1. tetragonal Ag8Hf [I4/mmm, #139]: r2SCAN volume 17.7 Å³/atom